Simulation summary

Crystal & Space group & Functional & Highest polar longitudinal frequency [cm-1] \\
\hline
NiGeTeO6 & P-31c & r2SCAN+U and HSE06 & 757 \\
rhombohedral ordered Ta$_{0.5}$Nb$_{0.5}$VO$_3$ & R3 & r2SCAN+U and HSE06 & 677 \\
monoclinic BaVF$_5$ & C2/c & r2SCAN+U and HSE06 & 671 \\
monoclinic Lu$_{15}$YO$_{24}$ & C2 & r2SCAN & 617 \\
GeSbP & Pm & r2SCAN and r2SCAN+rVV10 & 376 \\
monoclinic Ba$_2$CaAl$_2$P$_4$ & C2/m & r2SCAN and r2SCAN+rVV10 & 470 \\
Sr2Bi2O2Se3 & C2/m & r2SCAN & 572 \\
GaLaBa$_{2}$S$_{5}$ & P-1, triclinic & r2SCAN and r2SCAN+rVV10 & 389 \\
Ag3Mg2SbO6 & P3112 & r2SCAN & 727 \\
hexagonal Ni$_2$Mo$_3$O$_8$ & P6$_3$mc & r2SCAN+U and HSE06 & 838 \\
orthorhombic BiMnSe$_2$Br & Pnma & r2SCAN+rVV10 and PBEsol+U & 228 \\
rhombohedral LiMoO$_2$ & R$\bar{3}$m & r2SCAN+U and HSE06 & 651 \\
triclinic Ca(PF$_6$)F & P$\bar{1}$ & r2SCAN & 965 \\
monoclinic HgC$_4$N$_3$H$_5$Cl$_2$ & P2$_1$/m & r2SCAN and r2SCAN+rVV10 & 3533 \\
orthorhombic KCuThS$_3$ & Cmcm & r2SCAN & 329 \\
monoclinic Cs$_2$Mg(SCN)$_4$·2H$_2$O & C2/c & r2SCAN and r2SCAN+rVV10 & 3741 \\
Cr4SiSe8 & F-43m & r2SCAN and PBEsol+U & 370 \\
rhombohedral La$_3$ScO$_6$ & R$\bar{3}$ & r2SCAN & 582 \\
LaGaTiO5 & C2/c & r2SCAN & 763 \\
SrMgGe2O6 & C2/c & r2SCAN & 871 \\
cubic CsMnCl$_3$ & - & r2SCAN+U+rVV10 and HSE06 & 276 \\
tetragonal Ba$_4$Zr$_3$O$_{10}$ & I4/mmm & r2SCAN & 685 \\
monoclinic K$_3$SiTe$_3$ & C2/m & r2SCAN and r2SCAN+rVV10 & 363 \\
hexagonal Sr$_4$Ta$_2$O$_9$ & P6$_3$/m & r2SCAN & 802 \\